First-principles data

We ran r²SCAN with HSE06 band edges on an interstitial silver atom in cubic ordered Mg₀.₂₅Zn₀.₇₅Se (space group P4̄3m) (chemically ordered alloy) (remark: a lower state may be missing) and found that its q_max (stable charge states) is 1 e and its q_min (lowest stable charge state) is 0.00 e. We ran HSE06 on a nickel-on-aluminum substitution in monoclinic Al₇BN₈ (space group Cm) (ordered-alloy cell, site 4b, N coordination number 4, mean interatomic distance to these N atoms 1.90 Å) (remark: a charge may not be stable; this method missed its lab check) and found that its q_max (stable charge states) is 3 e. When a titanium-on-germanium substitution in tetragonal ordered Ge₀.₂₅Si₀.₇₅ (space group P4̄m2) (chemically ordered alloy) is calculated with DD-RSH-CAM (remark: this method missed its lab check), the q_max (stable charge states) is 0.00 e and the q_min (lowest stable charge state) is -1 e. When an interstitial gold atom in monoclinic ordered Ga₀.₁₂₅Al₀.₈₇₅N (space group Cm) (chemically ordered alloy) is calculated with DD-RSH-CAM (remark: a lower state may be missing; a further charge may be stable; this method missed its lab check), the q_max (stable charge states) is 1 e and the q_min (lowest stable charge state) is -1 e. When an interstitial phosphorus atom in cubic ordered AlSb₀.₇₅As₀.₂₅ (space group P4̄3m) (chemically ordered alloy) is calculated with r²SCAN+rVV10 with HSE06 band edges (remark: a lower state may be missing; the guest may have taken a host atom's site; a charge may not be stable; a further charge may be stable), the q_max (stable charge states) is 3 e. We ran DD-RSH-CAM on an interstitial fluorine atom in tetragonal ordered AlSb₀.₅As₀.₅ (space group P4̄m2) (chemically ordered alloy) (remark: a lower state may be missing; this method missed its lab check) and found that its q_max (stable charge states) is 1 e and its q_min (lowest stable charge state) is -1 e. When Ce on Sc's site in cubic Sc2O3 (space group Ia-3) (on the 8a site with 6 O neighbours at a mean 2.12 Å) is calculated with HSE06 (remark: not checked against measurements), the q_max (stable charge states) is 1 e and the q_min (lowest stable charge state) is 0.00 e. We ran DD-RSH-CAM on a fluorine-on-phosphorus substitution in tetragonal ordered In₀.₅Al₀.₅P (space group P4̄m2) (remark: a further charge may be stable) and found that its q_max (stable charge states) is 2 e. When a phosphorus-on-aluminum substitution in tetragonal ordered Ga₀.₅Al₀.₅Sb (space group P4̄m2) (chemically ordered alloy) is calculated with r²SCAN+rVV10 with HSE06 band edges, the q_max (stable charge states) is 2 e and the q_min (lowest stable charge state) is 0.00 e. We ran HSE06 on an interstitial manganese atom in trigonal Te (remark: a lower state may be missing; a further charge may be stable; this method missed its lab check) and found that its q_max (stable charge states) is 2 e and its q_min (lowest stable charge state) is 0.00 e. We ran HSE06 on vanadium (V, which isn't a vacancy) on Hf's site in 1T-HfS2 (space group P-3m1) (remark: this method missed its lab check) and found that its q_max (stable charge states) is 0.00 e. We ran HSE06 on Li on Pb's site in rock-salt PbSe (space group Fm-3m) (remark: this method missed its lab check) and found that its q_max (stable charge states) is 0.00 e and its q_min (lowest stable charge state) is -1 e. We ran HSE06 on vanadium (V, which isn't a vacancy) on In's site in InAl7N8 (space group Cm) (an ordered alloy) (remark: this method missed its lab check) and found that its q_max (stable charge states) is 2 e and its q_min (lowest stable charge state) is 0.00 e. We ran HSE06 on Sc on Cd's site in Mg3CdTe4 (space group P-43m) (an ordered alloy) (remark: a further charge may be stable; this method missed its lab check) and found that its q_max (stable charge states) is 1 e and its q_min (lowest stable charge state) is 0.00 e. We ran DD-RSH-CAM on an indium-on-magnesium substitution in orthorhombic ordered Mg₀.₅Zn₀.₅O (space group Pmc2₁) (chemically ordered alloy) (remark: a lower state may be missing; a further charge may be stable; this method missed its lab check) and found that its q_max (stable charge states) is 1 e. When Sc on Sb's site in stibnite Sb2S3 (space group Pnma) (on the 4c site with 5 S neighbours at a mean 2.70 Å) is calculated with HSE06 (remark: a further charge may be stable), the q_max (stable charge states) is 2 e and the q_min (lowest stable charge state) is -2 e. We ran HSE06 on a vanadium-on-aluminum substitution in cubic ordered Ga₀.₂₅Al₀.₇₅P (space group P4̄3m) (chemically ordered alloy) (remark: a charge may not be stable; this method missed its lab check) and found that its q_max (stable charge states) is 1 e. We ran DD-RSH-CAM on Ag on Al's site in AlSb (space group F-43m) (remark: a further charge may be stable) and found that its q_max (stable charge states) is 0.00 e and its q_min (lowest stable charge state) is -2 e. When a selenium-on-carbon substitution in monoclinic B₄C (space group Cm) (lattice site of multiplicity 2 and Wyckoff letter a, bonded to 6 B, bond lengths averaging 1.74 Å) is calculated with DD-RSH-CAM (remark: a further charge may be stable), the q_max (stable charge states) is 2 e and the q_min (lowest stable charge state) is -2 e. When a lead-on-cadmium substitution in wurtzite CdSe (space group P6₃mc) is calculated with HSE06 (remark: a further charge may be stable; a charge may not be stable), the q_max (stable charge states) is 2 e. When Co on Ga's site in Ga7AlAs8 (space group F-43m) (an ordered alloy, on the 4a site with 4 As neighbours at a mean 2.46 Å) is calculated with DD-RSH-CAM (remark: a further charge may be stable; this method missed its lab check), the q_max (stable charge states) is 0.00 e and the q_min (lowest stable charge state) is -1 e. We ran DD-RSH-CAM on a palladium-on-molybdenum substitution in 3R-MoS₂ and found that its q_max (stable charge states) is 0.00 e. We ran DD-RSH-CAM on a copper-on-indium substitution in cubic ordered In₀.₂₅Al₀.₇₅P (space group P4̄3m) (chemically ordered alloy) (remark: this method missed its lab check) and found that its q_max (stable charge states) is 0.00 e and its q_min (lowest stable charge state) is -2 e. When Ru on La's site in rhombohedral LaAlO3 (space group R-3c) is calculated with HSE06 (remark: a further charge may be stable), the q_max (stable charge states) is 3 e and the q_min (lowest stable charge state) is -3 e. When a bismuth-on-yttrium substitution in rhombohedral YOF is calculated with r²SCAN with HSE06 band edges (remark: a further charge may be stable; the carriers may be the host's own; a charge may not be stable), the q_max (stable charge states) is 2 e. We ran r²SCAN with HSE06 band edges on an interstitial molybdenum atom in cubic ordered Mg₀.₁₂₅Zn₀.₈₇₅Se (space group F4̄3m) (chemically ordered alloy) (remark: a lower state may be missing; a further charge may be stable) and found that its q_max (stable charge states) is 3 e and its q_min (lowest stable charge state) is 0.00 e. We ran r²SCAN+rVV10 with HSE06 band edges on W on Ge's site in Ge4Se3S (space group P-1) (an ordered alloy, on the 2i site with 1 S + 2 Se neighbours at a mean 2.53 Å) and found that its q_max (stable charge states) is 1 e and its q_min (lowest stable charge state) is -2 e. We ran HSE06 on a scandium-on-germanium substitution in triclinic ordered GeSe₀.₂₅S₀.₇₅ (space group P1̄) (ordered alloy, Wyckoff position 2i, coordinated by 3 S at an average distance of 2.44 Å) (remark: a further charge may be stable; this method missed its lab check) and found that its q_max (stable charge states) is 1 e and its q_min (lowest stable charge state) is 0.00 e. We ran DD-RSH-CAM on an interstitial palladium atom in corundum-type Ga₂O₃ (remark: a further charge may be stable; a lower state may be missing; the guest may have taken a host atom's site; this method missed its lab check) and found that its q_max (stable charge states) is 4 e. We ran r²SCAN+rVV10 with HSE06 band edges on a gadolinium-on-cadmium substitution in zinc-blende CdTe (space group F4̄3m) (remark: this method missed its lab check) and found that its q_max (stable charge states) is 1 e and its q_min (lowest stable charge state) is 0.00 e. We ran HSE06 on interstitial Ti in Ga3AlP4 (space group P-43m) (an ordered alloy) (remark: a lower state may be missing; a charge may not be stable; this method missed its lab check) and found that its q_max (stable charge states) is 3 e. We ran DD-RSH-CAM on a barium-on-antimony substitution in orthorhombic Sb₂Se₃ (Wyckoff 4c, CN = 6 (Se), d_avg = 2.95 Å) (remark: this method missed its lab check) and found that its q_max (stable charge states) is 1 e and its q_min (lowest stable charge state) is -1 e.